Within rev-vdW-DF2, an adatom of Re on free-standing monolayer 2H-WSe2 (remark: the same atoms are lower as another defect; not checked against measurements) is found to have a binding energy of the free neutral atom to the sheet (positive if bound) of 2.23 eV.